First-principles data

When copper interstitial at the 30° Shockley partial in silicon in Fd-3m (Burgers vector 1/6⟨112⟩, line along ⟨110⟩, glide plane (111), core structure: glide set, with its core atoms paired along the line, one defect per 15.4 Å of line) is calculated with HSE06 on r2SCAN geometries (remark: not checked against measurements), the equilibrium charge state q at the dislocation core for E$_F$ = E$_{VBM}$ + E$_g$/2 is 1 e, the stable q (bulk site, E$_F$ − E$_V$ = E$_g$/2) is 1 e, the (+1/-1) transition level above the bulk valence band maximum for the defect at the dislocation core is 0.94 eV and the ε(+1/0) − E$_{VBM}$ in the bulk is 1.05 eV.

When an extra Mo atom in amorphous Al2O3 (Fermi level at mid-gap) is calculated with DD-PBE0 on r2SCAN geometries (remark: not checked against measurements; a learned potential made the glass; a higher charge may be more stable), the thermodynamically stable charge state is 3 e.